Simulation summary

| crystal | symmetry | method | distance to the next valence band [eV] |
|---|---|---|---|
| orthorhombic IrPaS₄ | Cccm, no. 66 | r2SCAN | 0.03 |